Calculated properties

[HSE06] monoclinic hafnium(IV) oxide in #14, F_O-Sr_Hf associate, in its lowest form at each charge (remark: not checked against measurements): relaxation volume (charge state -1, electron reservoir at the VBM) = 13.1 Å³, relaxation volume in charge state -1 with the Fermi level at the conduction band minimum = 13.0 Å³, ∂E^f/∂ε_biax, (001) plane, tensile ε > 0, q = -1, E_F = VBM = -252 meV/%, dE^f/dε under [100] uniaxial tension, charge state -1, E_F = E_V = -123 meV/%
[harmonic transition-state theory on RPBE//rev-vdW-DF2] breakdown of RhCl(CO)₂* into RhCl(CO)* and CO* on an Rh(211) surface carrying a preadsorbed B layer of 10.3 atoms per nm², 1.07 nm² cell (remark: may be too fast, as any rise to the separated fragments isn't counted): log10 of the reaction probability per gas-surface collision at 300 °C = 0.0
[DD-r2SCAN + one-dimensional multiphonon theory with HSE06 coupling] zircon-type hafnium(IV) silicate, Zn_Hf defect, net spin 0 μB at charge 0 and 1 μB at charge -1, in a metastable form at charge -1 (remark: a lower electronic state was found; one charge is never the lowest (negative U); one vibration describes it poorly; other routes probably dominate; such values missed their lab check badly, and real capture can be far faster): σ_p (direct multiphonon, 300 K, q = -1) = 1.7e-19 cm²
[r2SCAN] Ga-Zn-O in the amorphous phase (Ga:Zn at. ratio 5:1), Ga atom (neighbours O at 1.79, 1.79 and 1.83 Å; nearest metal Ga at 2.73 Å; 1.98 Å from the defect) at an O vacancy with one H 2.2 Å away (charge 0; as H on metal; the missing O was bonded to 2 Ga and 1 Zn; the metals nearest to the vacant site are Ga at 1.8 Å, Ga at 2.0 Å, Zn at 2.4 Å, Ga at 3.1 Å and Ga at 3.1 Å) (remark: a learned potential made the glass; this form is never the stable one in HSE06): integrated s spin density within the atom's PAW sphere = 0.029 electrons, p spin population ρ_p inside the atom's PAW sphere = 0.076 electrons, d-orbital spin population in the atom's PAW sphere = 0.020 electrons
[transition-state theory on HSE06-D3(BJ)//r2SCAN+rVV10] amorphous SiO₂ terminated with free OH groups at 1.4 per nm², etch step (*O)SiF3 + HF(g) + HF(g) → *OH + HF(g) + SiF4(g) (HF breaking the last Si-O back bond, with a second HF as the proton's relay; once the site has reacted with 2 HF), at the Si that starts bonded to F at 1.56, F at 1.57, F at 1.58 and O at 1.59 Å, whose 1.59 Å bond breaks, 1.45 nm² cell (remark: r2SCAN+rVV10 missed its lab check on barriers; a lower path may exist; one patch of a glass that a learned potential made; one site of one small amorphous model; the barrier may be largely the molecule's release from another site; the surface is metastable, as it has a lower form): decadic logarithm of the barrier-crossing rate constant in s⁻¹ from the adsorbed state at 25 °C = -11.1, decadic logarithm of the barrier-crossing rate constant in s⁻¹ from the adsorbed state at 250 °C = -1.1, decadic logarithm of the barrier-crossing rate constant in s⁻¹ from the adsorbed state at 600 °C = 4.3
[LDA] rock salt GaN with Mg on 12.5% of the cation sites and Mo on 4.17% of the cation sites, stress-free, one quasi-random Ga40Mg6Mo2N48 cell (remark: the same calculation in r2SCAN+rVV10 missed its lab check): energy relative to the wurtzite phase = 601.3 meV per formula unit
[r2SCAN-D4/SMD//B3LYP-D4] H₃PO₄-assisted hydrolysis of the Si-O bond of Si(C₆H₅)(OH)₂-OSiH₃ in water (cluster model of a low-k film or silane monolayer), 3 further explicit waters, etchant at 1 mol/L, an alternative to the lowest path found, associative path (remark: this method missed its lab check): Gibbs free energy of activation ΔG‡ at 25 °C for the greatest climb from the reactants or any previously reached minimum = 73.8 kJ mol⁻¹
[HSE06] A-type lanthanum sesquioxide, substitutional vanadium impurity at the lanthanum site, net spin 1 μB at charge +3 and 0 μB at charge +2 (remark: the host also self-traps holes; such barriers missed their lab check, and real ones can be far lower): classical hole capture barrier at charge +2 from the configuration coordinate diagram = 0.08 eV
[r2SCAN on HSE06 geometries] 4H-carborundum, P_C-Sc_Si associate, 4H polytype, charge +1, spin 1/2, on the quasi-cubic site of C and the quasi-cubic site of Si, about Cs symmetry, nucleus: Sc with 4 C at 2.07 to 2.37 Å and 1 P at 2.43 Å, part of the defect, 2.14 Å from the atom with the most spin (remark: transition-metal guests' couplings missed their lab check): a_iso(⁴⁵Sc) = 50.9 MHz, anisotropic hyperfine constant b of ⁴⁵Sc (A∥ = a + 2b) = 31.3 MHz
[LAK ΔSCF on r2SCAN geometries] Mo(110)/a-SiO₂/Mo(110) stack with 1.8 extra O atoms per nm², Si atom (bonded to 3 O at 1.64 to 1.70 Å and 1 N at 1.74 Å; bonded to the added N; 3.0 Å into the amorphous SiO2 from the electrode's outer plane) at N on O's site (1.5 Å outside the electrode's outer plane) in a stack (remark: atoms' shifts narrowly missed their lab check; one small model of the interface; the stack has a lower, rebuilt form; the shift's zero is unsure by a few tenths of an eV; the frozen core made Si's shifts 12% too large in test molecules): ΔE_B(Si 2p) relative to the mean E_B 3 to 5.5 Å from the metal in amorphous SiO₂ without the defect = -1.16 eV
[r2SCAN ΔSCF] am-InGaZnO₄, In atom (with a share of the trapped electrons; neighbours O at 2.15, 2.15, 2.22, 2.23 and 2.50 Å; nearest metal In at 2.98 Å; 2.0 Å from the defect) at an O vacancy with one H 4.1 Å away (charge -1; as H on metal; the missing O was bonded to 2 Ga and 1 Zn; the metals nearest to the vacant site are In at 2.0 Å, In at 2.1 Å, In at 2.4 Å, Ga at 2.8 Å and Ga at 3.5 Å) (remark: not checked against measurements; a learned potential made the glass; it may ionize in a larger cell; metals trap two of the electrons, and in HSE06 such forms are almost never as stable as charge +1; without the cell's charged background, about 0.2 eV higher per unit of positive charge): ΔE_B(In 3d) with respect to the pristine-film In average = -0.43 eV
[r2SCAN with semicore states] In-Ga-O in the amorphous phase (In:Ga at. ratio 1:5), In atom (bonded to 6 O at 2.10 to 2.62 Å), defect-free, quenched sample 5 (remark: such values missed their lab check, which had only other elements; a learned potential made the glass): C_Q(¹¹⁵In) = 250 MHz
[LAK on r2SCAN geometries] amorphous In-Ga oxide (In:Ga = 3:1), In atom (bonded to 6 O; 2.92 Å from the defect) at interstitial H (charge -1; as H on metal; nearest metals In at 1.8 Å, Ga at 2.1 Å, In at 2.7 Å, In at 2.9 Å and In at 3.3 Å) (remark: such values missed their lab check, which had only other elements; a learned potential made the glass; usually not the lowest form at this charge; the sign means little, as η is near 1): C_Q(¹¹⁵In) = -166 MHz
[HSE06 on r2SCAN geometries] Si2N2O, recoiling N atom, sinoite structure, axes c < b < a, bonded to 3 Si, 200-atom cell at 0 K, kicked along [-0.17 1 -0.64], 54° from pointing at a bonded neighbour, on a line that passes 1.4 Å from the Si atom 1.0 Å ahead, one trajectory after a recoil of 17.2 eV (remark: not checked against measurements): trajectory's peak potential energy above that of the defect-free crystal = 15.20 eV
[r2SCAN+rVV10] monoclinic P21/c Hf₀.₂₅Zr₀.₇₅O₂ with 6.25% cation-site Gd doping and 1.56% of O sites vacant for charge compensation, stress-free, one quasi-random Zr23Hf7Gd2O63 cell: monoclinic cell angle = 99.1 deg, V per cation = 35.46 Å³
[PBEsol on HSE06 geometries] gallium mononitride (GaN), Mn_Ga-Fᵢ associate, charge 0, spin 3/2, about Cs symmetry, nucleus: Mn with 1 F at 1.82 Å and 4 N at 1.92 to 2.02 Å, part of the defect and with the most spin: spin density integrated over the atom's Voronoi cell = 2.810 electrons
[PBEsol on r2SCAN geometries] zirconium(III) nitride (ZrN) in #225, Zr vacancy at the coherent twin boundary through the cations on (111) (remark: not checked against measurements; the reference site may not be converged): segregation energy at the site closest to the fault plane (negative = bound) = 0.715 eV, E_seg at the most stable site near the fault, negative for binding = 0.157 eV
[LDA on r2SCAN+rVV10 geometries] free-standing α-Al₂O₃(0001) slab (corundum, R3̄c) with 7 cation layers, indexed on a 4.8 × 4.8 × 13.0 Å cell, 2×2 cell, bare, doped with 2 Ca for Al and 1 O vacancy per 78 Å² cell, dopants in the outermost cation layer (remark: not checked against measurements): solution energy (taking up rock-salt CaO and giving off corundum) = 0.978 eV per Ca, doping-induced shift of the dopant-side vacuum level relative to the far-side vacuum level = 1.14 eV
[r2SCAN] amorphous 1:1:2 indium-gallium-zinc oxide, Zn atom (bonded to 5 O; 2.92 Å from the defect) at interstitial H (charge +1; as a hydroxyl; nearest metals Zn at 2.4 Å, In at 2.6 Å, In at 2.7 Å, Zn at 2.9 Å and Zn at 3.0 Å) (remark: such values missed their lab check; a learned potential made the glass; the sign means little, as η is near 1): C_Q(⁶⁷Zn) = -17.4 MHz, EFG tensor asymmetry = 0.90
[HSE06] amorphous Al2O3 on amorphous InGaZn4O7, O atom (bonded to 2 Al at 1.80 to 1.97 Å, 1 Ga at 1.89 Å and 1 Zn at 2.19 Å; 4.6 Å from the defect's centre; 0.4 Å into the amorphous Al2O3 from the interface) at an O vacancy (charge +2; 1.4 Å into the amorphous InGaZn4O7 from the interface) in a stack (remark: one small model of the interface): net charge on O from ground-state IAO population analysis = -0.90 e
[r2SCAN] polar Pca2₁ phase of Hf₀.₅Zr₀.₅O₂ with 6.25 cat.% Ca and 12.5 cat.% Ta, stress-free, one quasi-random Hf13Zr13Ta4Ca2O64 cell, uniform polarization reversal with the polar and spacer layers swapping roles (remark: the same calculation in r2SCAN+rVV10 missed its lab check; real films switch at far lower fields): intrinsic E_c from the steepest slope of the path (forward) = 8.9 MV/cm, homogeneous-switching coercive field from the path's steepest slope, backward = 8.2 MV/cm
[r2SCAN on r2SCAN+rVV10 geometries] hydroxylated α-Al₂O₃ (0001) facet with bridge-bonded OH at a surface concentration of 15.3/nm², C atom (in C4H10O2Sb; bonded to 3 H and C; one of 2 alike) of the adsorbed product of the step O-H* + Sb(OEt)3 → O-Sb(OEt)2* + EtOH, coverage 0.73 per nm² (remark: the product may have lower forms; less sure, as electrons probably drifted into a level that the hole pulls down): atoms-in-molecules (AIM) charge on C with the core vacancy present and its charge counted = -1.10 e, number of electrons gained by the adsorbate on core-hole formation from Bader analysis, which overestimates the charge transfer = 0.09
[HSE06 on r2SCAN+rVV10 geometries] La-doped polar orthorhombic HfO₂ (Pca2₁) with La on 12.5% of cation sites and charge-compensating vacancies on 3.12% of O sites, clamped to the polar phase's (001) plane at -2% biaxial strain, in its own lowest orientation, one quasi-random Hf28La4O62 cell (remark: not checked against measurements; the polar phase is strongly distorted): ΔE relative to the polar Pca2_1 film = -27.4 meV per formula unit
[RPBE//rev-vdW-DF2] SiH₂I₂* dissociation to SiHI₂* + H* on the (112) face of Si-terminated tetragonal MoSi₂ carrying 4.0 N(CH₃)₂ per nm², 1.24 nm² cell: TS energy vs. gas-phase reactant = 2.24 eV
[r2SCAN-D4/SMD//B3LYP-D4] the aqueous reaction SiHF(SiH3)2 + HOCl → HCl + SiHF(SiH3)(OSiH3), undissociated molecules at 1 mol/L in pure water, no explicit solvent (remark: checked against only a few measurements): reaction Gibbs energy Δ_rG at 25 °C = -433.6 kJ mol⁻¹
[B3LYP-D4/C-PCM] third transition state in the aqueous cleavage of the Si-N bond of Si(NH2)2(OH)-N(SiH3)2 (a cluster model of silicon nitride) by F⁻ with NH4⁺, 3 further explicit waters, etchant at 1 mol/L, its parts already together, associative path; at this point: Si-O forms and H transfer: Si(central)–N(leaving) bond length = 1.757 angstrom, absolute value of the imaginary frequency = 82 cm-1, silicon–oxygen separation along the forming bond = 2.669 angstrom, attack angle relative to the bond to the leaving group = 173 deg
[rev-vdW-DF2//r2SCAN+rVV10] Si(100)-2×1 with both atoms of every dimer capped by a single H, reaction Si-H* + VCl4 → Si-VCl3* + HCl (ligand exchange on a hydrogen-ended surface), 1.18 nm² cell (remark: not checked against measurements): reactant adsorption energy (negative if bound) = -0.37 eV, reaction energy with both reactants and products at infinite separation = 0.60 eV, energy of reaction from isolated reactants to adsorbed products, before any product desorbs = 0.47 eV, E_des of the gaseous product = 0.13 eV
[HSE06] hafnium zirconate (HfZrO₄) in #7, Al_Hf-Hᵢ associate, polar orthorhombic phase, Hf and Zr in alternate (001) planes, charge -1, spin 1/2, about C1 symmetry, nucleus: Zr with 7 O at 2.06 to 2.48 Å, with the most spin (remark: hardly checked against measurements for such a metal; this charge is never the stable one; much of the isotropic part may be the PAW potential's error; the isotropic part is numerically unsure by about 3 MHz; the orbital term is left out, and may be large; the isotropic part lacks core polarization): ⁹¹Zr isotropic hyperfine coupling constant = 74.0 MHz
[ωB97M-V/SMD//B3LYP-D4] second intermediate of Si-Si bond cleavage by HF₂⁻ in water, computed on the SiF₃-SiH₂OH cluster model of silicon, 3 further explicit waters, etchant at 1 mol/L, associative path; at this point: adduct: Si-Si Wiberg bond order (bond to the leaving group) = 0.75, IAO net charge q(Si) of the central atom = 1.73 e, q_IAO(leaving Si) = 0.57 e
[RPBE on r2SCAN geometries] ScAl in #221, copper diffusion via vacancies, on Sc's site, paired with a vacancy of Sc (remark: the same calculation in r2SCAN missed its lab check; the whole cell distorts, so it may depend on the cell's size; may not be converged with the cell's size; an upper bound): E_a for diffusion at constant c_v = 1.36 eV
[r2SCAN] germanium(II) telluride (GeTe) in #160, polar rhombohedral structure, in shear on (0001) along [-12-10], other stresses relaxed: minimum Ge–Te distance at maximum stress among atoms that are neighbors in the unstrained crystal = 2.78 angstrom, max. Ge-Te interatomic distance at max. stress (zero-strain neighbor list) = 3.42 angstrom
[CCSD(T) with measured sublimation enthalpies and rev-vdW-DF2's formation energy of the solid] reaction TiCpCl3(g) + 15 AlH(CH3)2(g) → Al3Ti(s) + AlCp(g) + 10 Al(CH3)3(g) + AlCl3(g) + 15/2 H2(g): enthalpy of reaction at 298 K = -5.98 eV